Crystal	Symmetry	System	expt.	Theory	Remark	Result
KSc₂NbO₆	R3	-	-	HSE06	-	E_onset (α = 10 μm⁻¹) 5.470 eV; R at 589 nm 10.94 %; refractive index at 589 nm 1.988; absorption index k at 589 nm 0.000; refractive index at 193 nm 2.545; absorption index k at 193 nm 0.542
Pb₃MoO₆	C2/m	-	-	EV93	-	E_onset (α = 10 μm⁻¹) 2.252 eV; R at 589 nm 31.04 %; refractive index at 589 nm 3.505; absorption index k at 589 nm 0.192; refractive index at 193 nm 1.968; absorption index k at 193 nm 1.232
KBiHf₂O₆	R3	-	-	revTPSS	-	E_onset (α = 10 μm⁻¹) 4.075 eV; R at 589 nm 15.86 %; refractive index at 589 nm 2.324; absorption index k at 589 nm 0.000; refractive index at 193 nm 2.367; absorption index k at 193 nm 1.745
CsTaSb₂O₈	C2/m	on the lattice of CsTaAs2O8	-	TASK	-	E_onset (α = 10 μm⁻¹) 4.447 eV; R at 589 nm 8.137 %; refractive index at 589 nm 1.798; absorption index k at 589 nm 0.000; refractive index at 193 nm 1.915; absorption index k at 193 nm 0.751
Hf₄Pt₄InGaSb₂	I4̄	-	-	HSE06	-	E_onset (α = 10 μm⁻¹) 2.279 eV; R at 589 nm 40.83 %; refractive index at 589 nm 4.525; absorption index k at 589 nm 0.259; refractive index at 193 nm 2.155; absorption index k at 193 nm 1.883
ScBiO₄	Cmmm	-	-	GW (G0W0@HSE06)	-	E_onset (α = 10 μm⁻¹) 3.713 eV; R at 589 nm 13.88 %; refractive index at 589 nm 2.188; absorption index k at 589 nm 0.000; refractive index at 193 nm 2.097; absorption index k at 193 nm 0.466
InAl5P2As4	P3m1	-1.5% biaxial strain in the (0001) plane	-	r²SCAN+D3(BJ)	-	E_onset (α = 10 μm⁻¹) 3.082 eV; R at 589 nm 27.86 %; refractive index at 589 nm 3.234; absorption index k at 589 nm 0.076; refractive index at 193 nm 1.550; absorption index k at 193 nm 2.842
ZnGaNO	Pca2₁	-	-	AK13	-	E_onset (α = 10 μm⁻¹) 3.893 eV; refractive index at 589 nm 2.175; refractive index at 193 nm 2.423; absorption index k at 193 nm 0.614
PbSrSbBr	R3m	-	-	HSE06	-	E_onset (α = 10 μm⁻¹) 2.102 eV; R at 589 nm 32.65 %; refractive index at 589 nm 3.600; absorption index k at 589 nm 0.472; refractive index at 193 nm 0.672; absorption index k at 193 nm 1.430
Li₄SnSiS₆	P1	-	-	r²SCANh	-	E_onset (α = 10 μm⁻¹) 3.896 eV; R at 589 nm 13.85 %; refractive index at 589 nm 2.185; absorption index k at 589 nm 0.000; refractive index at 193 nm 2.646; absorption index k at 193 nm 1.194
Na₂HI	P4/mmm	-	-	r2SCAN	-	E_onset (α = 10 μm⁻¹) 4.026 eV; R at 589 nm 8.837 %; refractive index at 589 nm 1.846; absorption index k at 589 nm 0.000; refractive index at 193 nm 1.851; absorption index k at 193 nm 0.675
Rb2NbSeCl5	I4mm	-	-	r²SCANh	-	E_onset (α = 10 μm⁻¹) 3.160 eV; R at 589 nm 12.75 %; refractive index at 589 nm 2.111; absorption index k at 589 nm 0.000; refractive index at 193 nm 1.799; absorption index k at 193 nm 0.961
Cu₂SiSe₃	Cc	+3% biaxial strain in the (100) plane	-	r2SCAN	-	E_onset (α = 10 μm⁻¹) 1.219 eV; R at 589 nm 31.51 %; refractive index at 589 nm 3.189; absorption index k at 589 nm 1.038; refractive index at 193 nm 2.317; absorption index k at 193 nm 1.915
Ca₂CuInO₃S	P4/nmm	-	-	HSE06	-	E_onset (α = 10 μm⁻¹) 4.147 eV; R at 589 nm 14.35 %; refractive index at 589 nm 2.220; absorption index k at 589 nm 0.019; refractive index at 193 nm 2.234; absorption index k at 193 nm 0.833
tetragonal WO3	P4/ncc	-	WO3 (P21/c): refractive index = 2.3	PBEsol	doubtful: the cell's symmetry or starting geometry may have kept it from a lower structure	E_onset (α = 10 μm⁻¹) 1.893 eV; R at 589 nm 28.44 %; refractive index at 589 nm 3.062; absorption index k at 589 nm 0.785; refractive index at 193 nm 1.186; absorption index k at 193 nm 0.451
HfSn₂PtS₈	P3m1	+2.4% biaxial strain in the (0001) plane	-	evGW0@PBEsol	-	E_onset (α = 10 μm⁻¹) 2.418 eV; R at 589 nm 31.60 %; refractive index at 589 nm 3.549; absorption index k at 589 nm 0.247; refractive index at 193 nm 2.480; absorption index k at 193 nm 1.844
RbIF₆	R3̄m	-	-	HSEsol	-	E_onset (α = 10 μm⁻¹) 5.065 eV; R at 589 nm 5.729 %; refractive index at 589 nm 1.629; absorption index k at 589 nm 0.000; refractive index at 193 nm 0.895; absorption index k at 193 nm 0.002
ScB3N4	P-43m	P-43m order	-	r2SCAN	-	E_onset (α = 10 μm⁻¹) 4.090 eV; R at 589 nm 18.70 %; refractive index at 589 nm 2.524; absorption index k at 589 nm 0.000; refractive index at 193 nm 2.362; absorption index k at 193 nm 1.156
RbICl6	R-3m	-	-	LDA	-	E_onset (α = 10 μm⁻¹) 2.091 eV; R at 589 nm 33.39 %; refractive index at 589 nm 3.659; absorption index k at 589 nm 0.514; refractive index at 193 nm 1.427; absorption index k at 193 nm 0.072
LiBSe₂	I4̄2d	-1% uniaxial strain along [001]	-	HSE06	-	E_onset (α = 10 μm⁻¹) 4.755 eV; R at 589 nm 17.77 %; refractive index at 589 nm 2.458; absorption index k at 589 nm 0.000; refractive index at 193 nm 3.142; absorption index k at 193 nm 1.789
CsFeO6I	P312	at 5 GPa	-	mBJ	-	E_onset (α = 10 μm⁻¹) 2.898 eV; R at 589 nm 13.01 %; refractive index at 589 nm 2.128; absorption index k at 589 nm 0.035; refractive index at 193 nm 1.557; absorption index k at 193 nm 0.836
K₂Au₂ZrTe₄	C222	-	-	LDA	-	E_onset (α = 10 μm⁻¹) 1.448 eV; R at 589 nm 37.62 %; refractive index at 589 nm 3.155; absorption index k at 589 nm 1.722; refractive index at 193 nm 1.495; absorption index k at 193 nm 1.839
anatase TiO₂	-	-	refractive index = 2.6 (anatase, at 589 nm, natural mineral)	r2SCAN	-	E_onset (α = 10 μm⁻¹) 3.402 eV; refractive index at 589 nm 2.639; absorption index k at 589 nm 0.000; refractive index at 193 nm 1.890
Föppl-structure LiO	-	+0.75% uniaxial strain along [1-100]	-	DD-r²SCANH	-	E_onset (α = 10 μm⁻¹) 7.476 eV; R at 589 nm 4.904 %; refractive index at 589 nm 1.569; absorption index k at 589 nm 0.000; refractive index at 193 nm 1.744; absorption index k at 193 nm 0.001
KNiO₆I	P312	-	-	mTASK	-	E_onset (α = 10 μm⁻¹) 2.362 eV; R at 589 nm 20.09 %; refractive index at 589 nm 2.622; absorption index k at 589 nm 0.072; refractive index at 193 nm 1.255; absorption index k at 193 nm 0.666
CsInBiH	P3m1	+1% biaxial strain in the (0001) plane	-	r2SCAN	-	E_onset (α = 10 μm⁻¹) 1.545 eV; R at 589 nm 31.21 %; refractive index at 589 nm 3.345; absorption index k at 589 nm 0.755; refractive index at 193 nm 0.811; absorption index k at 193 nm 1.678
LaMoN₃	Ama2	-	-	evGW0@r²SCAN	-	E_onset (α = 10 μm⁻¹) 2.951 eV; R at 589 nm 25.12 %; refractive index at 589 nm 3.009; absorption index k at 589 nm 0.042; refractive index at 193 nm 2.469; absorption index k at 193 nm 1.665
ZnSiP₂	Pna2₁	-0.75% uniaxial strain along [100]	unstrained ZnSiP2 (I-42d): refractive index = 3.06 (at 900 nm, in the basal plane, 300 K)	PBEsol	-	E_onset (α = 10 μm⁻¹) 2.589 eV; R at 589 nm 36.19 %; refractive index at 589 nm 4.019; absorption index k at 589 nm 0.050; refractive index at 193 nm 1.431; absorption index k at 193 nm 2.768
FrNa₂LiCu₂P₂	C2/m	-	-	r2SCAN	-	E_onset (α = 10 μm⁻¹) 1.570 eV; R at 589 nm 28.61 %; refractive index at 589 nm 3.000; absorption index k at 589 nm 0.899; refractive index at 193 nm 1.204; absorption index k at 193 nm 1.336
TeSe₃O₈	Pm	-	-	DD-r²SCANH	-	E_onset (α = 10 μm⁻¹) 5.988 eV; R at 589 nm 11.17 %; refractive index at 589 nm 2.004; absorption index k at 589 nm 0.000; refractive index at 193 nm 3.105; absorption index k at 193 nm 0.676
Li₂YAsO₄	P2/m	-	-	HSE06	-	E_onset (α = 10 μm⁻¹) 4.510 eV; R at 589 nm 15.64 %; refractive index at 589 nm 2.308; absorption index k at 589 nm 0.000; refractive index at 193 nm 2.311; absorption index k at 193 nm 1.369
PbSe2	Pbcn	-	-	HSE06	-	E_onset (α = 10 μm⁻¹) 1.066 eV; R at 589 nm 31.11 %; refractive index at 589 nm 3.239; refractive index at 193 nm 1.073; absorption index k at 193 nm 2.162